DFT results

We ran TPSS on γ-MgH₂ (+1% biaxial strain in the (001) plane) and found that its hole effective mass mh* harmonically averaged over directions is 1.093 m_e.

We ran TPSS on ordered Ca₀.₅Sr₀.₅SnO₃ in P4/mmm (remark: doubtful) and found that its hole effective mass mh* harmonically averaged over directions is 1.008 m_e.

We ran GLLB-SC on BAl₃N₄ in C2/m and found that its hole effective mass mh* harmonically averaged over directions is 1.009 m_e.

We ran PBE on ordered Al₀.₅Ga₀.₅P₀.₇₅As₀.₂₅ in Pm (+0.8% uniaxial strain along [100]) and found that its hole effective mass mh* harmonically averaged over directions is 0.284 m_e, its total energy per atom referenced to zero strain is 0.659 meV per atom and its uniaxial stress σ (positive in tension) is 1.204 GPa.

When BiBr in C2/m (on the lattice of BiI) is calculated with LDA (remark: doubtful: the gap is so narrow that the bands may be inverted), the hole effective mass mh* harmonically averaged over directions is 0.270 m_e.

When ordered In₀.₆Al₀.₄Sb in C2 is calculated with r²SCAN, the hole effective mass mh* harmonically averaged over directions is 0.113 m_e.

We ran r²SCAN+D3(BJ) on YSc₂AlN₄ in I4/mmm and found that its hole effective mass mh* harmonically averaged over directions is 0.394 m_e, its Hill shear modulus is 148.2 GPa, its modulus of elasticity (Hill average) is 359.2 GPa, its single-crystal elastic constant C11 is 363.0 GPa and its single-crystal elastic constant C12 is 95.67 GPa.

We ran LDA on AgCuCr₂O₄ in C2/m and found that its hole effective mass mh* harmonically averaged over directions is 1.088 m_e and its largest local magnetic moment (spin contribution) is 2.715 Bohr magnetons.

When ordered Mg₀.₆Zn₀.₄O in R3̄m is calculated with PBE, the hole effective mass mh* harmonically averaged over directions is 1.205 m_e.

We ran LDA on CuBiF₄ in R3̄m (remark: doubtful) and found that its hole effective mass mh* harmonically averaged over directions is 5.272 m_e.

When BiSbSe₃ in C2 is calculated with PBE, the hole effective mass mh* harmonically averaged over directions is 0.632 m_e.

We ran PBEsol on BaAlGaO₃H₂ in P6̄2c and found that its hole effective mass mh* harmonically averaged over directions is 1.125 m_e.

We ran PBE on YGaN₂ in P3m1 (remark: doubtful) and found that its hole effective mass mh* harmonically averaged over directions is 1.661 m_e.

We ran PBE on ordered Na₀.₈Li₀.₂F in I4/mmm (remark: doubtful) and found that its hole effective mass mh* harmonically averaged over directions is 4.105 m_e.

We ran LDA on Mg₂SiO₄ in P3̄m1 (-1% uniaxial strain along [0001]) and found that its hole effective mass mh* harmonically averaged over directions is 3.174 m_e, its total energy per atom referenced to zero strain is 1.119 meV per atom and its uniaxial stress σ (positive in tension) is -3.325 GPa.

When ordered Ge₁.₅Si₁.₅N₄ in Pm (+2.25% biaxial strain in the (001) plane) is calculated with revPBE (remark: doubtful), the hole effective mass mh* harmonically averaged over directions is 1.169 m_e.

We ran LDA on ordered SrHf₀.₅Ti₀.₅O₃ in P4/mmm (remark: doubtful) and found that its hole effective mass mh* harmonically averaged over directions is 1.223 m_e.

When KBiO2 in R-3m (at 2.5 GPa) is calculated with PBEsol (remark: doubtful), the hole effective mass mh* harmonically averaged over directions is 2.039 m_e.

When Ruddlesden-Popper Sr2TiO4 in I4/mmm is calculated with PBEsol, the hole effective mass mh* harmonically averaged over directions is 1.437 m_e.

We ran PBE on Mg₂Cd₄Se₃Te₃ in P3m1 (on the lattice of Mg2Zn4Se3Te3) and found that its hole effective mass mh* harmonically averaged over directions is 0.322 m_e.

We ran r²SCAN on ScInO3 in R-3c and found that its hole effective mass mh* harmonically averaged over directions is 0.829 m_e.

When 8H-ZnS (-1.5% biaxial strain in the (10-10) plane, other dimensions held) is calculated with LDA, the hole effective mass mh* harmonically averaged over directions is 0.375 m_e. As measured, unstrained ZnS (phase not stated) has a hole mass of 0.59 m_e.

We ran LDA on Be2Zn3SeTe4 in Imm2 and found that its hole effective mass mh* harmonically averaged over directions is 0.252 m_e.

When ordered In₀.₂₅Al₀.₇₅N in Cm is calculated with r²SCAN (remark: doubtful), the hole effective mass mh* harmonically averaged over directions is 0.913 m_e.

When SiO₂ in P6₃22 (+1.5% biaxial strain in the (11-20) plane) is calculated with PBE+D3 (remark: doubtful), the hole effective mass mh* harmonically averaged over directions is 1.721 m_e.

We ran PBE on Bi₄PO₄Br in C2/m and found that its hole effective mass mh* harmonically averaged over directions is 0.570 m_e.

We ran PBEsol on AlScTa₂O₈ in P2 and found that its hole effective mass mh* harmonically averaged over directions is 1.918 m_e.

We ran PBEsol on ZnV2O6 in C2 (+0.75% biaxial strain in the (001) plane) (remark: doubtful) and found that its hole effective mass mh* harmonically averaged over directions is 2.507 m_e.

When h-BN (+2% biaxial strain in the (0001) plane, other dimensions held) is calculated with LDA (remark: doubtful), the hole effective mass mh* harmonically averaged over directions is 0.938 m_e.

We ran GLLB-SC on Li₃Te₄TaO₁₂ in P1 (-2.25% biaxial strain in the (001) plane, other dimensions held) and found that its hole effective mass mh* harmonically averaged over directions is 2.293 m_e.

We ran LDA on ordered Na₁.₅Li₀.₅ZnS₂ in Imm2 (at 10 GPa) and found that its hole effective mass mh* harmonically averaged over directions is 0.663 m_e.

We ran PBE on HfSiC₂ in P6₃mc (+1.6% biaxial strain in the (0001) plane) (remark: doubtful) and found that its hole effective mass mh* harmonically averaged over directions is 1.555 m_e.